{"formula": "Mg3Au6In", "sg": "#11", "case": "neutral point defect V_{Mg}, Mg-rich conditions", "xc": "r²SCAN", "ΔE_f [eV]": 1.16}